triclinic In$_{3}$GaAl$_{8}$P$_{12}$ in No. 1; DD-RSH-CAM with spin-orbit coupling; computed band gap 2.44 eV
monoclinic Dy$_{4}$Te$_{3}$S$_{4}$ in No. 12; HSE06 hybrid DFT (remark: 4f levels left out); computed smallest direct gap 2.14 eV; computed band-gap energy (incl. SOC) 2.05 eV